a mean-field microkinetic model on optB88-vdW//rev-vdW-DF2 (worse than guessing on published processes) run on Mo deposition on an Mo(321) substrate by thermal ALD with sequential exposures to MoO2Cl2 and then NH3, doses: 10 Pa for 2 s then 100 Pa for 10 s, with 5 s purges (remark: this model missed its lab check; every site acts as a step edge in the model; saturation is unsure, as dense layers rebuild the surface; no growth of Mo, with solid MoN favoured; that may be false, as this functional puts deposition too far uphill) finished: net Mo growth per cycle (100 °C) = 0.00 atoms/nm²
a mean-field microkinetic model on r²SCAN+rVV10//rev-vdW-DF2 (worse than guessing on published processes) run on thermal ALD of MoSi2 on Si-terminated hexagonal MoSi2(10-11) from MoOCl4, then Si2Cl6, then H2, doses: 10 Pa for 2 s then 100 Pa for 10 s then 100 Pa for 10 s, with 5 s purges (remark: this model missed its lab check; some by-products' volatility is assumed; saturation is unsure, as dense layers rebuild the surface; no growth of MoSi2; that may be false, as this functional puts deposition too far uphill) finished: net Mo growth per cycle (400 °C) = -0.036 atoms/nm², net Si growth per cycle (400 °C) = -0.072 atoms/nm²